DFT results

| Crystal | Symmetry | Case | Method | Remark | Surface energy γ [J/m2] |
|---|---|---|---|---|---|
| Rb₂MgCl₂Br₂ | I4/mmm | (1 0 0) face, 7.5 Å film | PET-MAD-S 1.6 (machine-learned potential) | - | 0.27 |
| Sr₃Cr₂O₈ | C2 | (1 0 0) face, 4.3 Å film | r²SCAN | - | 0.88 |
| VIr₂Al₈ | Immm | (0 0 1) face, 5.5 Å film | MACE-MPA-0 (machine-learned potential) | - | 1.77 |
| Ba₂Sn₃O₈ | C2/m | (1 1 0) face, 5.7 Å film | MACE-MPA-0 (machine-learned potential) | - | 0.76 |
| Mg₂ZrIr₃ | Cmmm | (0 1 0) face, 13.4 Å film | r²SCAN | - | 2.30 |
| Sr₃SSe₂ | Immm | (0 1 0) face, 12.3 Å film | BLYP | doubtful: it includes the strain energy of another functional's geometry | 0.25 |
| TiCoNiZn | I4̄m2 | (1 0 0) face, 5.8 Å film | vdW-DF-C09 | doubtful: it includes the strain energy of another functional's geometry | 2.88 |
| MnGaAl₂ | I4/mmm | (1 0 0) face, 3.7 Å film | r²SCAN | doubtful: the cell's symmetry or starting geometry may have kept it from a lower structure | 1.55 |
| SrAu2Zn2 | P4/nmm | (100) surface, 9.0 Å film | GAM | doubtful: it includes the strain energy of another functional's geometry | 0.46 |
| RuNiSi | Pnma | (0 0 1) face, 10.4 Å film | r2SCAN+rVV10 | - | 3.06 |
| In₂GeSTe₂ | P3m1 | (112̄0) face, 8.3 Å film | PET-OMAD-S (machine-learned potential) | - | 0.25 |
| TaO₂ | P2₁/c | (0 0 1) face, 7.6 Å film | MACE-MPA-0 (machine-learned potential) | - | 0.97 |
| Mg8Bi | I4/mmm | (100) surface, 4.9 Å film | r²SCAN | - | 0.80 |
| La₅Ag₃ | P4/mmm | (1 1 0) face, 5.3 Å film | HSE | doubtful: it includes the strain energy of another functional's geometry | 0.73 |
| Co3Pt5 | P4/mmm | (110) surface, 5.7 Å film | GGA-PBEsol | - | 2.56 |
| Rh₈Sn | I4/mmm | (1 0 0) face, 8.1 Å film | GGA-PBEsol | - | 2.60 |